1. La6Al2O (Fm-3m): DFT-r2SCAN density of states N(E) averaged over approximately EF ± 0.2 eV 0.846 states/eV per atom, G_VRH 27.11 GPa, Young's modulus (Voigt–Reuss–Hill average) 66.70 GPa, c11 79.60 GPa, c12 22.02 GPa, c44 26.04 GPa
2. CaCu2ZnO4 (Pmmm): DFT (LDA) density of states N(E) averaged over approximately EF ± 0.2 eV 0.444 states/eV per atom
3. Y2Ni4AlGe3 (P-4m2), +3% uniaxial strain along [100]: DFT-PBEsol density of states N(E) averaged over approximately EF ± 0.2 eV 0.602 states/eV per atom, E_strained − E_unstrained 6.227 meV/atom, applied uniaxial stress (σ > 0 for tension) 4.176 GPa
4. Sc5GaTe4 (I4/m), at 0.5 GPa: SCAN density of states N(E) averaged over approximately EF ± 0.2 eV 0.482 states/eV per atom